Simulation summary

We ran transition-state theory on optB88-vdW//r²SCAN+rVV10 (no better than guessing on published processes) on the initial uptake of methoxo(methyl)bis(methylcyclopentadienyl)hafnium after the inhibitor 3-hexyne (100 Pa; a full layer wherever it stays) on clean Cu(111) vs. amorphous HfO2 with 6.7 OH/nm² (gas-phase precursor at a pressure of 10 Pa) (remark: r2SCAN+rVV10 missed its lab check on sticking probabilities; first steps on ideal surfaces, not a film's selectivity; one patch of a glass that a learned potential made; the limits are for a further step that takes 1 s or no time; this approach missed its lab check on selectivity; uptake on Cu(111) is rough; uptake on HfO2 may be too low) and found that its lower limit of log10 of the uptake-rate ratio Cu(111)/HfO2 at 150 °C is -10.3, its lower limit of log10 of the uptake-rate ratio Cu(111)/HfO2 at 250 °C is -9.7, its lower limit of log10 of the uptake-rate ratio Cu(111)/HfO2 at 350 °C is -6.5, its upper limit of the log10 uptake-rate ratio Cu(111)/HfO2 at 150 °C is -1.0, its upper limit of the log10 uptake-rate ratio Cu(111)/HfO2 at 250 °C is -0.9 and its upper limit of the log10 uptake-rate ratio Cu(111)/HfO2 at 350 °C is -0.9.